- V_Si near the interface of SiO<sub>2</sub> on the 4H polytype of SiC, (1-100) face, 1.1 Å into the 4H-SiC from interface 2, at a site bonded to 3 C + 1 O: HSE06 (remark: one site in one model; the defect moves or rebonds away from this site; this method missed its lab check) isotropic C-13 hyperfine coupling of the atom with the most spin (charge state 0) 71.0 MHz